DFT results

* Fe6Co2PdNi3 (P2/m): DFT-r2SCAN DOS near EF (about ±0.4 eV) 0.750 states/eV per atom, DOS spin polarization near EF -64.38 %, highest spin moment of any atom 2.904 μ_B
* AgPtMo5Nb (Pmm2, no. 25), Au_Ag, site fraction 1/4: r²SCAN+SOC (remark: doubtful: it includes the strain energy of another functional's geometry) ΔE_sub -1.12 eV